First-principles data

Crystal	Symmetry	System	Method	Strain energy [meV/atom]	Direction-averaged in-plane stress σ<sub>ip</sub> (positive for tension) [GPa]
Ba<sub>2</sub>ScSbO<sub>6</sub>	Fm-3m, No. 225	+2.25% biaxial strain in the (001) plane	optB88-vdW	12.03	5.701